Calculated properties

Crystal & System & Functional & Remark & Result \\
\hline
the 180° domain wall on (31-40) in wurtzite GaN & an IDB* with a kink every 3½ cells, whose step moves those kinks, at +5% biaxial strain across the polar axis & r2SCAN+rVV10 & - & mean bond length of Ga (inside a domain) 1.995 Å; mean bond length of Ga (at the wall) 1.994 Å; mean bond length of Ga (at the moving wall's transition state) 1.999 Å \\
anatase TiO2 supercell of 8 formula units with 2 Ti replaced by Ga and 1 O vacancy & lowest-energy config. found, stress = 0, SG C2/m & r2SCAN+rVV10 & not checked against measurements; the anatase cell is probably only metastable & mean bond length of Ga 1.904 Å; shortest bond of Ga 1.852 Å; effective coordination number of Ga 4.7; largest displacement of Ga from its ideal site 0.30 Å; mean bond length of Ti 1.919 Å; shortest bond of Ti 1.783 Å \\
α-PbO2-type TiO2 with 4 Ga and 4 Ta both substituting for Ti per 8 formula units & lowest-energy config. found, stress = 0, SG P2/c & r2SCAN+rVV10 & not checked against measurements; the α-PbO2-type cell's phonons weren't tested & mean bond length of Ga 1.982 Å; effective coordination number of Ga 5.9; mean bond length of Ta 1.972 Å; effective coordination number of Ta 5.6 \\
180° ferroelectric domain wall lying in the (31-40) plane of wurtzite GaP & kinked IDB*, kink spacing 3½ cells, migrating by kink motion, -3% biaxial strain perpendicular to the polar axis & r2SCAN+rVV10 & - & mean bond length of Ga (inside a domain) 2.318 Å; mean bond length of Ga (at the wall) 2.307 Å; mean bond length of Ga (at the moving wall's transition state) 2.304 Å \\